Task: estimate the r2SCAN result for a (100)-oriented SnGa2Ca surface in Pnma, orthorhombic (10.7 Å slab).
Answer: average nearest-neighbor distance 2.771 Å, film thickness t from the outermost nuclear positions 9.454 Å and minimum distance between any two atoms 2.494 Å

Task: estimate the SCAN+rVV10 result for ordered NbMo1.5W0.5CrN2 in I4mm, tetragonal (remark: doubtful).
Answer: total magnetic moment per atom 0.27 μB per atom

Task: estimate the HSE06 result for Ag_Cu (site 1 of 2) in permingeatite (Cu3SbSe4) (1-in-12 replacement) (remark: doubtful: it includes the strain energy of another functional's geometry).
Answer: substitution energy E_sub 0.26 eV

Q: What does r²SCAN-L give for Mo3S5Te in Cm, monoclinic?
A: The electron band mass is 0.68 mₑ.

Q: What does r2SCAN give for ordered Cs0.5Rb1.5AgP0.5As0.5 in Pm, monoclinic?
A: The atomic volume is 33.3 Å^3/atom.

Q: What does PBEsol give for a (110)-oriented LaCN2F surface in P21/m, monoclinic (9.4 Å slab)?
A: The EA is 2.46 eV.

Q: What does r2SCAN give for N_i (q = 0) in Mo2W3Ta2 in C2/m, monoclinic (supercell size: 28 atoms, reference: pure elements)?
A: The ΔE_f is -0.43 eV.

Task: estimate the SG4 result for the (010) surface of Sc6PAs5 in C2/m (17.1 Å film).
Answer: density of states N(E) averaged over approximately E_F ± 0.2 eV 0.200 states/eV per atom

Q: What does PBEsol give for a (11-20) film of TaNi2P2 (about 15 Å thick (on the ordered crystal's own axes), with Ru for the outermost Ni)?
A: The density of states N(E) averaged over approximately E_F ± 0.2 eV is 0.585 states/eV per atom.

Q: What does r2SCAN give for H_O (3-fold site) in benitoite-type BaSi4O9 (1-in-18 replacement) (remark: doubtful)?
A: The substitution energy E_sub is 7.27 eV.

Task: estimate the r2SCAN result for Ru3NbGe2 in P4/mmm, tetragonal.
Answer: E_form -0.26 eV atom⁻¹

Q: What does PBEsol give for Zn_Al (site 1 of 4) in Al7Cu4Co3 in P4/mmm, tetragonal (7.14% Zn doping) (remark: doubtful)?
A: The total magnetization of the cell is 1.376 μB.

Q: What does LDA give for V_Ca (q = 0) in AlAuCaSr in Amm2, orthorhombic (supercell size: 24 atoms, reference: pure elements) (remark: doubtful: it includes the strain energy of another functional's geometry)?
A: The ΔE_f is 2.29 eV.

Task: estimate the PBEsol result for Co_Zn (q = 0) in ZnCoRhMn in F-43m, cubic (supercell size: 32 atoms, reference: pure elements).
Answer: ΔE_f 0.92 eV

Q: What does PBEsol give for a (010)-oriented NiFe5 surface in C2/m, monoclinic (3.6 Å slab) (remark: not the ground state)?
A: The average nearest-neighbor distance is 2.407 Å, the film thickness t from the outermost nuclear positions is 2.405 Å and the minimum distance between any two atoms is 2.403 Å.

Q: What does HSE06 give for a neutral O interstitial in V3Cr5 in P4/mmm (32-atom cell, Cr-rich) (remark: doubtful: it includes the strain energy of another functional's geometry)?
A: The ΔE_f is -1.55 eV.

Q: What does MS-PBEl give for a two-dimensional (2D) nanosheet of ordered MoSe1.8Te0.2 in Cm, monoclinic (1L) (remark: doubtful: it includes the strain energy of another functional's geometry)?
A: The E_form is -0.60 eV atom⁻¹.

Task: estimate the TM result for CaZrIr4Si4 in P4/mmm.
Answer: density of states N(E) averaged over approximately E_F ± 0.4 eV 0.302 states/eV per atom

Task: estimate the HSE06 result for Cd substituting for Mg in SrMg2F6 in P-31m (1 in 6).
Answer: unit-cell edge length a 5.351 Å, cell parameter along the c axis 5.183 Å, mean dopant–neighbour distance over the 6 closest atoms 2.219 Å and volume change per atom 3.701 %

Q: What does r²SCAN+rVV10 give for Mn_Cd (site 5 of 5) in ordered CdSe0.375Te0.625 in Cm, monoclinic (1-in-16 replacement)?
A: The total magnetization of the cell is 5 μB and the largest atomic spin magnetic moment is 4.468 μB.

Task: estimate the PBEsol result for H_i (q = 0) in TiAl2PbO6 in C2/c, monoclinic (supercell size: 40 atoms, reference: pure elements).
Answer: ΔE_f 1.29 eV

Task: estimate the rVV10 result for a two-dimensional (2D) nanosheet of Sb6S2Se2Te5 in C2/m, monoclinic (N = 2 layers).
Answer: ionization energy 5.20 eV

Q: What does PBEsol give for ScCeSb in I4/mmm, tetragonal?
A: The E_form is -0.73 eV atom⁻¹.

Q: What does MEAM (force field) give for a (10-10)-oriented PdCo3 surface in P63/mmc, hexagonal (8.9 Å slab)?
A: The γ_surf is 2.11 J m⁻².